Computed values

At the r2SCAN with HSE06 band edges level, Pt vacancy in PtAs2 (space group Pa-3) (remark: further charges may be stable) shows a (3-/4-) thermodynamic transition level above the valence band edge of 0.49 eV and a (3-/4-) thermodynamic transition level below the conduction band edge of 0.12 eV.